Calculated properties

| crystal | system | functional | remark | electronic energy of the quintet relative to the triplet [eV] |
|---|---|---|---|---|
| gaseous Mn(CO)2⁻ | triplet, anion of: dicarbonylmanganese | PBE0-D3(BJ)//ωB97X-D3(BJ) | the quintet is spin-contaminated, so the true gap may differ much; a ground state's spin is unsure | 0.00 |
| gaseous RuCl2(NH2)⁺ | triplet, cation of: amidodichlororuthenium | B2GP-PLYP-D3(BJ)//ωB97X-D3(BJ) | spin-contaminated | 0.35 |